When a (0001) film of Fe2Co3 (about 8 Å thick ({111} on the underlying cubic axes), with Mn for the outermost Co) is calculated with N12, the vacuum work function is 3.3 eV.